Simulation summary

Mo5N6Nb (C2/m), uniaxial ε_[001] = +3%, ε⊥ = 0 / PET-OMat-S (machine-learned potential) / energy relative to the unstrained cell: 18.79 meV/atom / uniaxial stress, positive in tension: 18.92 GPa
ordered GaSb0.25As0.75 (P-43m), [110] axis strained uniaxially by +3% / GGA-PBEsol / energy relative to the unstrained cell: 6.086 meV/atom / uniaxial stress, positive in tension: 2.780 GPa